We ran PBEsol on the tin platinum oxide SnPtO4 (space group I41md, #109) and found that its formation energy is -1.17 eV per atom.

When the titanium platinum sulfide Ti3PtS8 (space group P-3m1, #164) is calculated with LDA (remark: doubtful: it includes the strain energy of another functional's geometry), the formation energy is -1.21 eV per atom.

We ran r²SCAN on the barium gallium bismuth oxide Ba7GaBi2O2 (space group I4/mmm, #139) and found that its formation energy is -1.53 eV per atom.

When LiAg4 intermetallic (space group Immm, #71) is calculated with r²SCAN, the formation energy is -0.08 eV per atom.